Calculations on BaSrZr2O6 [I-42m, no. 121] with DFT-PBEsol yield an average volume per atom of 14.2 Å³/atom.

Calculations on Al3B5As8 [Pmm2, no. 25] with DFT (LDA) yield a calculated electronic band gap of 0.57 eV.

With DFT-PBEsol, we obtain for PtHgO2 [P21/c, no. 14] (ε_[010] = -2%, uniaxial) a longest O bond length in the first coordination shell of 2.139 Å and a ⟨ε⊥⟩ of 0.797 %.

Calculations on ScGa3O6 [Cm, no. 8] with DFT-PBEsol yield a conduction-band effective mass of 0.30 mₑ.